First-principles data

Q: What does GGA-PBE give for Cr3ReB4 (Imm2)?
A: The net magnetization is 0.00 μB per atom.